Computed values

Task: estimate the PBE result for the neutral point defect H_i in ordered In0.5Al0.5N (Pmn2_1, no. 31) (32-atom supercell).
Answer: maximum displacement of a host atom from its unrelaxed position 0.225 Å

Q: What does PBE0 give for a neutral O interstitial in CsFeS2 (Imm2) (32-atom cell)?
A: The calculated largest Eg near the Fermi energy is 2.954 eV, the calculated energy gap between occupied and unoccupied states is 2.954 eV, the net spin magnetization integrated over the cell is 0.000 μB and the maximum site-projected spin moment is 3.573 μB.

Task: estimate the PBE result for a Mn3 Sn1(0001) slab (P6_3/mmc, no. 194) (film 6.5 angstroms in thickness).
Answer: magnetization M 2.49 μB per atom

Q: What does PBE give for a neutral Ge vacancy in SiGe (Imm2) (under -1.2% of biaxial strain in the (110) plane, 32-atom cell, Si-rich)?
A: The formation enthalpy is 3.54 eV.

Task: estimate the optB88-vdW result for Ta5AuS (F-43m).
Answer: electronic density of states near the Fermi level (within about 0.4 eV) 0.593 states/eV per atom

Q: What does MACE-MPA-0 (machine-learned potential) give for Ni1 Pd2 Si8 Ti5 (Pm, no. 6)?
A: The incompressibility is 123 GPa.

Task: estimate the r2SCAN+D3(BJ) result for the point defect Sb_Mg (site 1 of 2) in H4 Mg3 O5 (P-3m1, no. 164) (on 1 of 12 sublattice sites).
Answer: net spin magnetization integrated over the cell 1.001 μB and maximum site-projected spin moment 0.309 μB

Q: What does PBEsol give for the (100) surface of C54 TiGe2 (Fddd) (6.2 Å film)?
A: The electronic density of states near the Fermi level (within about 0.2 eV) is 0.858 states/eV per atom.